Simulation summary

PET-MAD-S 1.6 (machine-learned potential) predicts that Al3In in I4/mmm has a mixing enthalpy (reference states: In and Al, both in space group I4/mmm) of 142.1 meV atom⁻¹.